DFT results

1. NiBO3 (Cmcm): DFT-r2SCAN crystal density 4.53 g/cm³, formation energy with respect to competing phases 108 meV per atom, atomization energy per atom 5.57 eV atom⁻¹, Fermi-level density of states 0.31 per eV per atom
2. Ti2Be4Sr9BaN12 (P4/nmm): DFT-r2SCAN crystal density 4.33 g/cm³, formation energy with respect to competing phases 27 meV per atom
3. Na2SnO6H6 (R-3): r2SCAN+rVV10 crystal density 3.19 g/cm³, formation energy with respect to competing phases 9 meV per atom, atomization energy per atom 3.91 eV atom⁻¹ [observed: density = 3 g/cm³ (hexagonal, single crystal)]
4. AuTi3N2 (P63/mmc): DFT-r2SCAN crystal density 8.44 g/cm³, formation energy with respect to competing phases 45 meV per atom, atomization energy per atom 5.95 eV atom⁻¹, Fermi-level density of states 0.63 per eV per atom
5. CaGe4 (P-3m1): DFT-r2SCAN crystal density 4.67 g/cm³, atomization energy per atom 3.80 eV atom⁻¹, Fermi-level density of states 0.071 per eV per atom
6. Ru7Ba8O24 (P-3m1): DFT-r2SCAN crystal density 6.70 g/cm³, atomization energy per atom 5.36 eV atom⁻¹
7. GaZn2RbS4 (C2/c): DFT-r2SCAN crystal density 3.72 g/cm³, formation energy with respect to competing phases 0 meV per atom, atomization energy per atom 3.41 eV atom⁻¹
8. Rh4Zr8B19 (P-3m1): DFT-r2SCAN crystal density 6.90 g/cm³, formation energy with respect to competing phases 63 meV per atom, atomization energy per atom 6.82 eV atom⁻¹, Fermi-level density of states 0.23 per eV per atom
9. Zn4CsAs3 (P4/mmm): DFT-r2SCAN crystal density 5.51 g/cm³, formation energy with respect to competing phases -50 meV per atom
10. W2RbO6 (Cmmm): DFT-r2SCAN crystal density 6.89 g/cm³, formation energy with respect to competing phases 47 meV per atom, atomization energy per atom 6.06 eV atom⁻¹, Fermi-level density of states 0.13 per eV per atom
11. Mg3CdS4 (Cmmm): r2SCAN+rVV10 crystal density 3.58 g/cm³, formation energy with respect to competing phases 28 meV per atom, atomization energy per atom 3.83 eV atom⁻¹
12. Ba3Hf3O12B2 (P-62m): DFT-r2SCAN crystal density 6.77 g/cm³, formation energy with respect to competing phases 19 meV per atom, atomization energy per atom 7.00 eV atom⁻¹
13. Th3La2Ge3C (P6_3/mcm): DFT-r2SCAN crystal density 8.65 g/cm³, atomization energy per atom 5.77 eV atom⁻¹, Fermi-level density of states 0.701 per eV per atom
14. BaSr(CN2)2 (P4/nbm): DFT-r2SCAN crystal density 4.19 g/cm³, formation energy with respect to competing phases 20 meV per atom, atomization energy per atom 5.72 eV atom⁻¹
15. AlGaCaSi (P-3m1): DFT-r2SCAN crystal density 3.15 g/cm³, atomization energy per atom 3.73 eV atom⁻¹, Fermi-level density of states 0.201 per eV per atom
16. MoCa2TeO8 (P2): DFT-r2SCAN crystal density 4.63 g/cm³, formation energy with respect to competing phases 46 meV per atom, atomization energy per atom 5.21 eV atom⁻¹
17. Ga3NiSr (I4mm): DFT-r2SCAN crystal density 6.17 g/cm³, formation energy with respect to competing phases 69 meV per atom, atomization energy per atom 3.45 eV atom⁻¹, Fermi-level density of states 0.48 per eV per atom
18. Y4Pb3O12 (P-1): DFT-r2SCAN crystal density 7.32 g/cm³, formation energy with respect to competing phases -18 meV per atom, atomization energy per atom 5.65 eV atom⁻¹
19. Sc5Zn6N9 (P-3m1): DFT-r2SCAN crystal density 5.41 g/cm³, formation energy with respect to competing phases 10 meV per atom, atomization energy per atom 4.69 eV atom⁻¹
20. alpha-Pd3Nb: DFT-r2SCAN crystal density 11.21 g/cm³, formation energy with respect to competing phases -41 meV per atom, atomization energy per atom 5.12 eV atom⁻¹, Fermi-level density of states 0.46 per eV per atom
21. ScTa2N (I4/mmm): DFT-r2SCAN crystal density 11.65 g/cm³, formation energy with respect to competing phases 75 meV per atom, atomization energy per atom 7.20 eV atom⁻¹, Fermi-level density of states 0.56 per eV per atom
22. YTiGe (I4/mmm): DFT-r2SCAN crystal density 5.47 g/cm³, formation energy with respect to competing phases -50 meV per atom, atomization energy per atom 5.04 eV atom⁻¹, Fermi-level density of states 0.45 per eV per atom
23. PaMn2 (Cmcm): DFT-r2SCAN crystal density 10.75 g/cm³, formation energy with respect to competing phases -32 meV per atom, atomization energy per atom 4.28 eV atom⁻¹, Fermi-level density of states 0.90 per eV per atom
24. MoCaS4 (C2/m): vdW-DF3-opt2 crystal density 2.81 g/cm³, formation energy with respect to competing phases 276 meV per atom